Computed values

formula & space group & system & method & remark & result & measured \\
\hline
VW & Pm3̄m, #221 & - & PBEsol & doubtful: it includes the strain energy of another functional's geometry & E − E(Cmmm) -9.69 meV atom⁻¹ & - \\
ordered Si₃.₅Ge₀.₅C₃ & Cm, #8 & at p = 8 GPa & PBEsol & - & mean atomic volume 11 A^3/atom & - \\
2H-CuInO2 & P63/mmc & - & mBJ & - & theoretical direct band gap 1.625 eV & - \\
ordered AlP₀.₂₅As₀.₇₅ & I4̄2m, #121 & - & PBE+D3(BJ) & - & electron band mass 0.31 m_e & - \\
La₂CoCuSb₄ & P4̄m2, #115 & - & LDA & doubtful: it includes the strain energy of another functional's geometry & formation enthalpy -0.7 eV/atom & - \\
Ca₂AuGaO₄ & P4/mmm, #123 & - & MACE-MPA-0 (machine-learned potential) & - & mean atomic volume 14 A^3/atom & - \\
TaCr₂ & P6₃/mmc, #194 & - & PBE & - & a 4.890 Å; c-axis lattice parameter 8.043 Å; density ρ 11.36 g/cm^3; average nearest-neighbour interatomic distance 2.562 Å; shortest Ta–neighbor distance in the first coordination shell 2.853 Å; maximum first-shell bond length around tantalum 3.055 Å & a = 4.925, c = 8.062 Å (MgZn2 type (C14), high-temperature phase), density = 11.2 g/cm³ (C14) \\
GaAlNP & P6̄m2, #187 & - & r²SCAN & doubtful & N(E) within ~0.2 eV of EF 0.054 states/eV per atom & - \\
Pb2GeS3 & P-3m1 & -1.2% biaxial strain in the (0001) plane & PBE & - & total energy per atom referenced to zero strain 1.982 meV atom⁻¹; direction-averaged in-plane stress σip (positive for tension) -1.076 GPa & - \\
HfTa2Nb2C5 & R-3m & -1.5% biaxial strain in the (0001) plane & PET-MAD-S 1.6 (machine-learned potential) & - & mean atomic volume 11 A^3/atom & - \\
PbSnSeTe & R3m & -2.4% biaxial strain in the (0001) plane & TPSS & - & total energy per atom referenced to zero strain 7.600 meV atom⁻¹; direction-averaged in-plane stress σip (positive for tension) -1.612 GPa & - \\
TiNiAl & Amm2 & - & SevenNet-l3i5 (machine-learned potential) & - & mean atomic volume 14 A^3/atom & - \\
germanium monosulfide & - & isolated sheet, both in-plane lattice constants changed by +0.5% & PBE & - & average nearest-neighbour interatomic distance 2.422 Å; thickness t measured between outermost atomic centres 2.562 Å; shortest S–neighbor distance in the first coordination shell 2.422 Å; maximum first-shell bond length around sulfur 2.473 Å & - \\
SnSb₂Te₄ & - & isolated sheet, both in-plane lattice constants changed by +3% & revPBE+D3 & - & electron affinity (EA) 4.4 eV & - \\
Li₂CdSiSe₄ & I4̄, #82 & - & HSE06@PBE & - & theoretical direct band gap 3.239 eV & - \\
WHfO4 & P-6m2 & - & PBE & doubtful: it includes the strain energy of another functional's geometry & formation enthalpy -2.3 eV/atom & - \\
CaBrCl & P2/m & +1.2% biaxial strain in the (001) plane & PBE & - & theoretical VBM–CBM gap 4.8 eV & - \\
Sb₂SeTe₂ & - & isolated sheet, both in-plane lattice constants changed by -1.5% & PBE+D3(BJ) & - & theoretical VBM–CBM gap 0.9 eV & - \\
ScInGa₂O₆ & P3̄m1, #164 & - & PBEsol & - & electron band mass 0.29 m_e & - \\
AgSbF₂Br₂ & P4mm, #99 & - & PBE+D3(BJ) & - & mean atomic volume 21 A^3/atom & - \\
PdRuGeSi & Pmn2₁, #31 & - & PET-OMat-S (machine-learned potential) & - & mean atomic volume 15 A^3/atom & - \\
PbZnSSe & P3m1, #156 & - & LAK & - & formation enthalpy -0.7 eV/atom & - \\
CdCTe₂ & R3m, #160 & - & rev-vdW-DF2 & - & density ρ 6.543 g/cm^3; average nearest-neighbour interatomic distance 2.409 Å; a 3.677 Å; c-axis lattice parameter 24.69 Å; average distance from the Cd site to its first coordination shell 2.218 Å & - \\
Cu₂GaInSe₄ & I4̄, #82 & ε_biax = -1.2% in the (001) plane & PBE & - & theoretical VBM–CBM gap 0.0 eV & - \\